Calculated properties

Task: estimate the r²SCAN result for Y3Al2 (P4/mbm).
Answer: yttrium 4d occupation number per atom 1.9, normalized first moment of the occupied Y 4d projected density of states about E_F -1.15 eV, aluminum 3p occupation number per atom 2.5 and normalized first moment of the occupied Al 3p projected density of states about E_F -1.46 eV

Q: What does r²SCAN+U give for Al1 F6 Li1 Ni1 (P4₂nm)?
A: The V_zz(Li) is 0.056 ×10²¹ V/m², the EFG asymmetry (Li) is 0.53, the Li NQCC (absolute value) is 0.054 MHz, the maximum lithium nuclear quadrupole resonance (NQR) frequency is 0.028 MHz, the V_zz(Ni) is -0.78 ×10²¹ V/m² and the EFG asymmetry (Ni) is 0.49.

Task: estimate the r²SCAN+rVV10 shifted to the HSE06 gap result for C5H9Al3FN2O12P3 (P-1).
Answer: long-wavelength refractive index 1.56, optical dielectric constant 2.44, refractive index at a wavelength of 589 nm 1.57, static electronic birefringence 0.091, birefringence Δn at 589 nm 0.097 and Abbe no. 59

Task: estimate the r²SCAN result for Nb2 Ta1 Zr1 (Fm3̄m).
Answer: zirconium 4d occupation number per atom 3.1, normalized first moment of the occupied Zr 4d projected density of states about E_F -1.60 eV, tantalum 5d occupation number per atom 3.9, normalized first moment of the occupied Ta 5d projected density of states about E_F -1.52 eV, niobium 4d occupation number per atom 4.3 and normalized first moment of the occupied Nb 4d projected density of states about E_F -1.54 eV

Q: What does r²SCAN give for Pt4 Ti1 (P4/mmm)?
A: The electronic density of states N(E_F) with SO coupling is 0.46 per eV per atom and the cohesive energy E_c including the spin-orbit interaction is 5.79 eV atom⁻¹.

Task: estimate the r²SCAN result for Al1 Mg11 Sr1 (C2/m).
Answer: single-crystal elastic constant C11 72.7 GPa, single-crystal elastic constant C12 19.2 GPa, single-crystal elastic constant C13 20.9 GPa, single-crystal elastic constant C22 72.0 GPa, single-crystal elastic constant C23 25.1 GPa and single-crystal elastic constant C33 68.4 GPa

Task: estimate the r²SCAN result for perovskite yttrium scandate.
Answer: splitting of the top two valence bands 0.07 eV

Q: What does r²SCAN+rVV10 give for Br5 Cs3 Eu2 I2 (I4/mmm)?
A: The conduction-band effective mass is 0.60 m0.

Q: What does r²SCAN+rVV10 give for Ag1 Ba1 Bi1 Cl6 (P3̄1c)?
A: The volume per atom is 29.5 Å³/atom.

Q: What does r²SCAN+rVV10 give for Cl6 Hf1 Hg3 Se2 (P2₁/c)?
A: The mean Hg Bader volume is 24.4 Å^3, the mean Hf Bader volume is 11.4 Å^3, the mean Se Bader volume is 27.7 Å^3 and the mean Cl Bader volume is 29.7 Å^3.

Task: estimate the r²SCAN+rVV10 result for Au5 Si2 Te7 (C2).
Answer: ρλ along the worst axis 75.2 ×10⁻¹⁶ Ω m²

Q: What does r²SCAN+rVV10 give for C₁₀H₂₀N₂O₆ (P2₁/c)?
A: The ∂E_g/∂p is -68.1 meV/GPa, the calculated bandgap volume deformation potential α_V is 0.84 eV, the calculated slope of the minimum direct gap vs. ln(V/V_0) is 0.80 eV and the bulk modulus under hydrostatic loading is 12.4 GPa.